| crystal | symmetry | theory | plasma frequency of the Drude term [eV] |
|---|---|---|---|
| NbMo2Ga | #131 | r2SCAN, from the optical spectrum | 2.78 |